Simulation summary

## Cu3C (space group R-3c, rhombohedral)
r2SCAN+rVV10 results
formation energy: 0.62 eV per atom

## InBi (space group F-43m)
hybrid DFT (HSE06) results
density of states within about 0.4 eV of the Fermi level: 0.065 states/eV per atom

## AlGa2PSb2 (space group I-4m2, tetragonal)
DFT (LDA) results
density of states within about 0.2 eV of the Fermi level: 0.367 states/eV per atom

## Sn2HfSSe5 (space group P3m1, trigonal)
r2SCAN+rVV10 results
lowest optical phonon at the zone centre (negative if imaginary): 17.79 cm⁻¹